DFT results

Q: What does HSE06 give for V_O defect in the interface region of Al2O3 on In0.5Ga0.5As(110) (4.2 Å into the amorphous Al2O3 from interface 2, the lower (110) face of In0.5Ga0.5As against Al2O3, at a site bonded to 3 Al) (remark: one site in one model; one charge is only metastable; includes a wider rearrangement of the stack; a lower structure may be missing; this method missed its lab check)?
A: The transition level above valence band of In0.5Ga0.5As (+2/+1) is 0.88 eV, the transition level below conduction band of In0.5Ga0.5As (+2/+1) is -0.36 eV, the transition level above valence band of amorphous Al2O3 (+2/+1) is 4.38 eV, the transition level below conduction band of amorphous Al2O3 (+2/+1) is 1.06 eV, the transition level above valence band of In0.5Ga0.5As (+2/0) is 0.65 eV and the transition level below conduction band of In0.5Ga0.5As (+2/0) is -0.13 eV.